Computed values

* ordered Ga₀.₅Al₀.₅N in P6₃mc: B1WC calculated lowest direct band-gap energy E_dir 3.863 eV
* Sr₂ZrSnO₆ in C2/m, using the Sr₂ZrTiO₆ cell parameters: DSH calculated band gap 7.69 eV